Computed values

r2SCAN gives an In atom (with a share of the trapped electrons; neighbours O at 2.02, 2.06, 2.13 and 2.14 Å; nearest metal In at 3.05 Å; 3.73 Å from the defect) at an O vacancy (charge 0; the missing O was bonded to 3 In and 1 Zn; nearest metals In at 1.6 Å, Zn at 1.8 Å, In at 2.0 Å, In at 2.9 Å and In at 3.7 Å) in amorphous In-Zn oxide (In:Zn = 2:1) (remark: not checked against measurements; a learned potential made the glass; includes a lasting rearrangement of the glass; with the core hole its sign may differ) an initial-state In 1s binding-energy shift (relative to its element's mean in the defect-free film) of 0.36 eV and an initial-state In 1s binding-energy shift (relative to the same atom without the defect) of 0.27 eV.